Calculated properties

triclinic AmMoO4Br (space group P-1) | DFT-r2SCAN | number of electrons in occupied 6d states per Am atom 1.2 | band center ε_6d − E_VBM of occupied Am states -4.03 eV | number of electrons in occupied 5f states per Am atom 6.2 | band center ε_5f − E_VBM of occupied Am states -0.61 eV | number of electrons in occupied 4d states per Mo atom 3.4 | band center ε_4d − E_VBM of occupied Mo states -5.60 eV
tetragonal ZrAsP (space group P4/nmm) | DFT-r2SCAN | number of electrons in occupied 4d states per Zr atom 3.1 | centroid of the occupied Zr 4d PDOS (E_F = 0) -3.15 eV | number of electrons in occupied 4s states per As atom 1.6 | centroid of the occupied As 4s PDOS (E_F = 0) -10.78 eV | number of electrons in occupied 4p states per As atom 3.6 | centroid of the occupied As 4p PDOS (E_F = 0) -2.79 eV
orthorhombic Mg3MnTe4 (magnesium manganese telluride) (space group Pmn2_1) | r²SCAN+rVV10 | ΔH_f -0.90 eV/atom
tetragonal intermetallic Mg2AuSn (space group P4/mmm), 119Sn Mössbauer spectrum | DFT-r2SCAN | δ_IS (Sn, rel. to CaSnO3 or SnO2) 2.50 mm/s | QS(Sn) 0.44 mm/s | V_zz(Sn) -5.36 ×10²¹ V/m² | η_Q(Sn) 0.00
tetragonal intermetallic MgVCo2 (space group P4/mmm) | DFT-r2SCAN | maximum spin moment within an atomic sphere 1.23 μ_B
Ba3InGe (space group C2/m) | DFT-r2SCAN | ΔH_f -0.51 eV/atom
monoclinic Ba5GaBr5 (barium gallium bromide) (space group C2/m) | r²SCAN+rVV10 | electronic density of states at the Fermi level N(E_F) 0.22 per eV per atom
hexagonal Ca2LaSi6 (calcium lanthanum silicide) (space group P6/mmm) | DFT-r2SCAN | number of electrons in occupied 5d states per La atom 2.5 | centroid of the occupied La 5d PDOS (E_F = 0) -2.57 eV | number of electrons in occupied 4f states per La atom 0.2 | centroid of the occupied La 4f PDOS (E_F = 0) -1.41 eV | number of electrons in occupied 3p states per Si atom 3.1 | centroid of the occupied Si 3p PDOS (E_F = 0) -3.97 eV
trigonal Ge3Si2O(PO4)6 (space group P-31c) | DFT-HSE06 | calculated E_g (direct) 6.62 eV | calculated band gap in the presence of spin-orbit coupling 6.62 eV
orthorhombic MgCuAs (magnesium copper arsenide) (space group Pnma) | DFT-r2SCAN | stiffness coefficient c44 36.9 GPa | stiffness coefficient c55 44.8 GPa | stiffness coefficient c66 23.8 GPa
hexagonal PrNiP (praseodymium nickel phosphide) (space group P6_3/mmc) | DFT-r2SCAN | nearest-neighbour Ni–P distance 2.29 Å | nearest-neighbour Pr–Ni distance 3.07 Å | nearest-neighbour Pr–P distance 3.07 Å
hexagonal intermetallic CaMg3Zn3 (space group P6_3/m) | DFT-r2SCAN | L* value 91 | redness (a*) 0.00 | b* coordinate in CIELAB colour space 1 | C*_ab 1